DFT results

Formula & Space group & Case & Theory & Result \\
\hline
BaAu$_2$SiSe$_2$Te$_2$ & No. 5 & - & HSE06 & softest optical mode frequency at q = 0 (negative if unstable) 18.97 cm^-1 \\
In$_4$NAs$_2$Sb & No. 121 & at 0.5 GPa & PET-OMAD-S+D3(BJ) (machine-learned potential) & softest optical mode frequency at q = 0 (negative if unstable) 46.38 cm^-1 \\
LiCuGa$_2$Se$_4$ & No. 121 & - & r2SCAN & softest optical mode frequency at q = 0 (negative if unstable) 71.08 cm^-1 \\
In$_2$Al$_2$NP$_3$ & No. 38 & -1.5% biaxial strain in the (001) plane & PBEsol & softest optical mode frequency at q = 0 (negative if unstable) 44.73 cm^-1 \\
Ti5Mo3 & Cmmm & - & SevenNet-0 (machine-learned potential) & softest optical mode frequency at q = 0 (negative if unstable) 86.61 cm^-1 \\
TlCdInCl6 & P312 & - & r2SCAN & softest optical mode frequency at q = 0 (negative if unstable) 34.74 cm^-1 \\
TaMoRhPt & No. 47 & - & HSE06 & softest optical mode frequency at q = 0 (negative if unstable) 119.1 cm^-1 \\
Ge6SiC & P3m1 & +0.75% biaxial strain in the (0001) plane & GFN1-xTB (tight binding) & softest optical mode frequency at q = 0 (negative if unstable) 42.94 cm^-1 \\
ordered In$_{0.8}$Al$_{0.2}$N & No. 160 & -1.5% uniaxial strain along [1-100] & r2SCAN & softest optical mode frequency at q = 0 (negative if unstable) 53.77 cm^-1 \\
FeNi$_2$Cu & No. 123 & - & r2SCAN & softest optical mode frequency at q = 0 (negative if unstable) 145.7 cm^-1 \\
SnPdTe$_3$S & No. 8 & - & rVV10 & softest optical mode frequency at q = 0 (negative if unstable) 33.23 cm^-1 \\
CdSnSb2 & I-42d & - & SG4 & softest optical mode frequency at q = 0 (negative if unstable) 27.07 cm^-1 \\
LuLaN$_2$ & No. 166 & - & PBEsol & softest optical mode frequency at q = 0 (negative if unstable) -65.76 cm^-1 \\
BaSiP2O8 & C2/m & at 3 GPa & r2SCAN & softest optical mode frequency at q = 0 (negative if unstable) 93.30 cm^-1; orientationally averaged electronic relative permittivity ε$_r$,∞ 2.768; directionally averaged long-wavelength refractive index 1.664 \\
Zn$_6$HgS$_6$Se & No. 160 & - & Stillinger-Weber (force field) & softest optical mode frequency at q = 0 (negative if unstable) 30.16 cm^-1 \\
V2Ni & Fmmm & +2% biaxial strain in the (010) plane & PBEsol & softest optical mode frequency at q = 0 (negative if unstable) 143.3 cm^-1 \\
CaHfPt$_2$Sn & No. 119 & - & rev-vdW-DF2 & softest optical mode frequency at q = 0 (negative if unstable) 74.21 cm^-1 \\
barium orthovanadate & No. 166 & -0.75% uniaxial strain along [1-100] & PBEsol & softest optical mode frequency at q = 0 (negative if unstable) 30.30 cm^-1; orientationally averaged electronic relative permittivity ε$_r$,∞ 4.039; directionally averaged long-wavelength refractive index 2.010 \\
VTi$_2$SiC$_4$ & No. 156 & -1% uniaxial strain along [11-20] & r2SCAN & softest optical mode frequency at q = 0 (negative if unstable) 91.15 cm^-1 \\
CClN & No. 59 & at 6 GPa & PET-OMAD-S+D3(BJ) (machine-learned potential) & softest optical mode frequency at q = 0 (negative if unstable) 124.7 cm^-1 \\
ordered In$_2$Sb$_{0.5}$P$_{0.5}$Bi & No. 82 & +1% biaxial strain in the (001) plane & PBEsol & softest optical mode frequency at q = 0 (negative if unstable) 29.20 cm^-1 \\
AgCuAl$_2$ & No. 47 & - & GAM & softest optical mode frequency at q = 0 (negative if unstable) 65.87 cm^-1 \\
W$_3$Te$_4$ & No. 176 & +3% uniaxial strain along [1-100] & PBEsol & softest optical mode frequency at q = 0 (negative if unstable) 43.16 cm^-1 \\
KLaPo$_2$ & No. 194 & - & r2SCAN & softest optical mode frequency at q = 0 (negative if unstable) 21.05 cm^-1 \\